Within r²SCAN, Nd2Ni7P4 [Pmn2_1, orthorhombic] is found to have an interband ε2 (0.5 eV) of 76, an interband ε2 (0.75 eV) of 42, an interband ε2 (1 eV) of 31, an interband ε2 (1.25 eV) of 27, an interband ε2 (1.5 eV) of 21 and an interband ε2 (2 eV) of 14. CsSb(PO4)2 [P-3, trigonal] was studied in r²SCAN, where its mean Bader basin volume (Cs) equals 37.4 Å³, its mean Bader basin volume (Sb) equals 8.4 Å³, its mean Bader basin volume (P) equals 2.9 Å³ and its mean Bader basin volume (O) equals 16.1 Å³. BiCu3Cr4O12 [Im-3] was studied in r²SCAN+U, where its electrons per atom (filled shells, Cr 3d) equals 4.0, its band centre from the Fermi level (filled shells, Cr 3d) equals -3.16 eV, its electrons per atom (filled shells, O 2p) equals 5.0 and its band centre from the Fermi level (filled shells, O 2p) equals -3.67 eV. Within HSE06, LiCaAlH6 [P-31c] is found to have a calculated band gap of 3.91 eV. Within r²SCAN, Ca2MnIr4Ge3 [P-4m2] is found to have a plasma frequency of 2.72 eV, a rms Fermi velocity of 4.00 ×10⁵ m/s, a resistivity times mean free path of 27.8 ×10⁻¹⁶ Ω m², a lowest plasma frequency of 2.64 eV, a highest plasma frequency of 2.89 eV and a resistivity times mean free path along best axis of 25.0 ×10⁻¹⁶ Ω m². K2ThBr8 [C2/m, monoclinic] was studied in r²SCAN+rVV10 shifted to the HSE06 gap, where its refractive index at long wavelengths equals 1.85, its electronic permittivity equals 3.41, its refractive index at 589 nm equals 1.94, its birefringence at long wavelengths equals 0.455, its birefringence at 589 nm equals 0.603 and its onset of direct absorption at 1 per μm equals 3.67 eV. Within r²SCAN+rVV10, LiTlSbBr6 [P312, trigonal] is found to have a calculated band gap of 0.00 eV. Within r²SCAN, CaZrTeO6 [P312, trigonal] is found to have a distance to the next valence band of 0.00 eV.